Simulation summary

compound & space group & case & functional & energy of substitution [eV] \\
\hline
Cr3Ir & Pm-3n & Cd substituting for Ir, 1 in 8 & MACE-MPA-0 (machine-learned potential) & 2.97 \\
monoclinic Mo$_3$S$_2$SeTe$_3$ & Cm, monoclinic & $\mathrm{Fe_{Mo}}$ defect (next to 1 S, 2 Se and 3 Te), 1 out of 15 & rVV10 & 1.78 \\